Computed values

We ran DFT-PBE on antiperovskite Ca₃SnO (Pm3̄m) (ε_[001] = +0.75%, uniaxial) and found that its lowest optical phonon at the zone centre (negative if imaginary) is 99.27 cm⁻¹.

We ran DFT-PBE on ordered Hf₀.₄Zr₀.₆O₂ (R3̄m) (at 7.5 gigapascals) and found that its mean electron effective mass is 0.99 electron masses.

When CdI2-type magnesium dibromide (biaxial ε_∥ = -1%, (0001) plane) is calculated with DFT (LDA) (remark: doubtful; without LO-TO splitting), the highest zone-center phonon frequency is 325 cm⁻¹.

We ran DFT (LDA) on FeNi₂ (Cmcm) and found that its density of states within about 0.4 eV of the Fermi level is 0.909 states/eV per atom, its spin polarisation near the Fermi level is -61.41 % and its largest spin moment on one atom is 2.885 μB.